Task: estimate the EAM (force field) result for Ni$_4$Ag (No. 71).
Answer: highest zone-centre vibration of the computed cell 283.6 cm⁻¹

Task: estimate the SevenNet-0 (machine-learned potential) result for MgZn$_3$O$_2$S$_2$ (No. 25).
Answer: highest zone-centre vibration of the computed cell 535.4 cm⁻¹

Task: estimate the rVV10 result for H$_2$As$_2$ZrO$_6$ (No. 164).
Answer: highest zone-centre vibration of the computed cell 2186 cm⁻¹

Q: What does PET-OMat-S (machine-learned potential) give for AuCrS2 (R-3m) (+1% biaxial strain in the (10-10) plane)?
A: The highest zone-centre vibration of the computed cell is 398.6 cm⁻¹, the energy relative to the unstrained cell is 2.393 meV/atom and the mean in-plane stress, positive in tension is 1.986 GPa.

Task: estimate the MACE-MPA-0 (machine-learned potential) result for CaTiSnO$_5$ (No. 15) (remark: doubtful: it relaxed to a cell whose proportions differ from the given one's by over 8%).
Answer: highest zone-centre vibration of the computed cell 744.2 cm⁻¹

Q: What does DFT-HSE06 give for SrPbCu$_4$O$_4$ (No. 119)?
A: The highest zone-centre vibration of the computed cell is 601.2 cm⁻¹.

Q: What does DFT-HSE06 give for In$_2$Ga$_2$P$_2$SbAs (No. 3)?
A: The highest zone-centre vibration of the computed cell is 317.0 cm⁻¹ and the energy of mixing from InGaPAs and InGaPSb in the P2221 structure is 10.16 meV/atom.

Task: estimate the DFT-HSE06 result for Rb$_3$NaLiI$_5$ (No. 44).
Answer: highest zone-centre vibration of the computed cell 270.6 cm⁻¹ and energy of mixing from Rb3Li2I5 and Rb3Na2I5 in the Immm structure 5.978 meV/atom

Q: What does DFT-r2SCAN give for GeO2 (Fddd)?
A: The highest zone-centre vibration of the computed cell is 831.4 cm⁻¹.

Task: estimate the DFT-HSE06 result for GaScAl$_2$N$_4$ (No. 8).
Answer: highest zone-centre vibration of the computed cell 745.2 cm⁻¹ and energy of mixing from GaAl3N4 and GaSc3N4 in the C2/m structure 50.66 meV/atom

Q: What does DFT-r2SCAN give for In$_2$TeSe (No. 46)?
A: The highest zone-centre vibration of the computed cell is 217.3 cm⁻¹.

Task: estimate the PET-OMat-S (machine-learned potential) result for Cu$_2$In (No. 15).
Answer: highest zone-centre vibration of the computed cell 200.1 cm⁻¹

Q: What does DFT-HSE06 give for ScN (scandium nitride) (No. 136)?
A: The highest zone-centre vibration of the computed cell is 681.7 cm⁻¹.

Q: What does DFT-PBEsol give for NaAuC$_2$ (No. 12)?
A: The highest zone-centre vibration of the computed cell is 1998 cm⁻¹.

Task: estimate the PET-OMat-S (machine-learned potential) result for LaCo$_2$BSi (No. 107).
Answer: highest zone-centre vibration of the computed cell 579.0 cm⁻¹

Task: estimate the DFT-r2SCAN result for Tl$_3$VSe$_3$S (No. 160).
Answer: highest zone-centre vibration of the computed cell 466.4 cm⁻¹ and energy of mixing from Tl3VS4 and Tl3VSe4 in the I-43m structure -1.297 meV/atom

Q: What does DFT-r2SCAN give for Cs5AuSOSe (P4mm)?
A: The highest zone-centre vibration of the computed cell is 563.2 cm⁻¹.

Q: What does DFT-HSE06 give for Cs$_2$AcLaSe$_2$S$_2$ (No. 10)?
A: The highest zone-centre vibration of the computed cell is 219.7 cm⁻¹ and the energy of mixing from Cs2AcLaS4 and Cs2AcLaSe4 in the P2/m structure is 12.66 meV/atom.

Q: What does DFT-HSE06 give for Mg$_3$Zn$_3$S$_2$Te$_4$ (No. 1)?
A: The highest zone-centre vibration of the computed cell is 347.8 cm⁻¹ and the energy of mixing from Zn3STe2 and Mg3STe2 in the Imm2 structure is 29.87 meV/atom.

Q: What does DFT-PBEsol give for Al$_8$As$_7$N (No. 216)?
A: The highest zone-centre vibration of the computed cell is 431.0 cm⁻¹ and the energy of mixing from AlAs and AlN in the F-43m structure is 145.2 meV/atom.

Q: What does DFT-r2SCAN give for Ba4HfSnO8 (Cmmm)?
A: The highest zone-centre vibration of the computed cell is 762.8 cm⁻¹ and the energy of mixing from Ba2SnO4 and Ba2HfO4 in the I4/mmm structure is -5.127 meV/atom.

Task: estimate the PET-OMat-S+D3(BJ) (machine-learned potential) result for AlSe$_2$ (No. 12).
Answer: highest zone-centre vibration of the computed cell 373.8 cm⁻¹

Task: estimate the DFT (LDA) result for Mg$_2$TeSe (No. 123).
Answer: highest zone-centre vibration of the computed cell 257.7 cm⁻¹

Task: estimate the PET-OMat-S (machine-learned potential) result for IrSn (No. 63).
Answer: highest zone-centre vibration of the computed cell 194.6 cm⁻¹